First-principles data

Q: What does DFT-r2SCAN give for a Heusler Co2FeGe(111) slab (top layer a half layer of Fe, then Co)?
A: The outward relaxation of surface Fe atoms relative to the slab center is -0.20 Å.